We ran PBEsol+D3(BJ) on ZnSiCl6 (P3) (remark: doubtful: it includes the strain energy of another functional's geometry) and found that its relative energy vs. R-3 ordering is 27.94 meV atom⁻¹.